MS2 gives Ag2AlGaTe4 in I-4 a conduction-band effective mass of 0.10 m_e.